First-principles data

With DFT-PBEsol, we obtain for the band of the bend of OH bonded to Si (mixed with the Si-O stretch of OH bonded to Si; the higher in wavenumber of 2 such; one mode per cell) at the reacting site after the step In-O-H* + HfCl4 → In-O-HfCl3* + HCl (earlier: InMe3 binds at O-H and loses Me as CH4, then H2O replaces the grafted group's Me with OH, releasing CH4 (twice)) on hydroxylated α-cristobalite SiO2(101) (single silanols, 4.9 OH/nm²) (1.6 nm² surface cell) (remark: not checked against measurements; another conformer than in r2SCAN+rVV10; the product may have lower forms; rough, from few k-points) a per-cell infrared absorption intensity summed over x and y in the surface plane of 26 km/mol.